Simulation summary

Lu2SnO4 [I4/m] by r2SCAN+rVV10 => volume 16.6 Å³ per atom